Task: estimate the LAK on r²SCAN geometries result for a Zn atom (bonded to 4 O; 3.40 Å from the defect) at an O vacancy holding one H (charge -1; as H on metal; the missing O was bonded to 2 In, 1 Ga and 1 Zn; nearest metals In at 1.3 Å, In at 2.1 Å, Ga at 2.3 Å, Zn at 2.7 Å and Ga at 3.4 Å) in amorphous phase of InGaZnO₄ (3 K/ps quench) (remark: such values missed their lab check; a learned potential made the glass; metals trap two of the electrons, and in HSE06 such forms are almost never as stable as charge +1).
Answer: quadrupole coupling C_Q of ⁶⁷Zn 22.4 MHz